Calculated properties

| crystal | space group | theory | net magnetic moment [μB/atom] |
|---|---|---|---|
| Fe4RuIrAl6 | I4/mmm | HSE | 0.83 |